First-principles data

With rev-vdW-DF2, we obtain for the band of the C-C stretch of CH3 bonded to C (mixed with the torsion of OH bonded to Si; the lower in wavenumber of 2 such; one mode per cell) at the reacting site after the step O-HfCl3* + tBuOH → O-HfCl2(OtBu)* + HCl (earlier: HfCl4 binds at O-H and loses Cl as HCl) on α-cristobalite SiO2(101) with 4.9 single silanols per nm² (1.6 nm² cell) (remark: such values missed their lab check in r2SCAN+rVV10; the product may have lower forms) a harm. freq. of 760 cm⁻¹.